r2SCAN predicts that NbFeCoIr in Pmmm has a DOS at the Fermi level of 0.64 per eV per atom.